First-principles data

1. orthorhombic AlCrS$_{3}$ (Cmc2$_{1}$): r²SCAN+rVV10 average spin moment per Cr atom including induced moments 3 μ_B
2. cubic Cs$_{2}$TcBr$_{6}$ (Fm$\bar{3}$m): r²SCAN+rVV10 average spin moment per Tc atom including induced moments 3 μ_B
3. monoclinic Mg$_{5}$Co (C2/m): r2SCAN average spin moment per Co atom including induced moments 1.41 μ_B
4. cubic Rb$_{2}$HgNiF$_{6}$ (Fm$\bar{3}$m): r²SCAN+U average spin moment per Ni atom including induced moments 2 μ_B